Simulation summary

According to rigid-ion Morse (force field), Zn2SnGeO6 (R3) has a GH of 72.11 GPa, a Young's modulus (Voigt–Reuss–Hill average) of 188.9 GPa, a C11 of 332.8 GPa, a C12 of 131.4 GPa, a C13 of 80.83 GPa and a C33 of 259.6 GPa.
At the DFT-r2SCAN level, tetragonal LuRu₂Si₂ (I4/mmm) (on the lattice of LaRu2Si2) shows a density of states within about 0.2 eV of the Fermi energy of 0.475 states/eV per atom.
At the GFN1-xTB (tight binding) level, trigonal In₆NP₂As₃ (P3m1) shows a V/N of 25.5 A^3/atom.
At the PBE+U level, NaAuCo2O3 (P212121) shows an a-axis lattice constant of 6.088 Å, a cell length b of 6.392 Å and a lattice parameter c of 10.17 Å.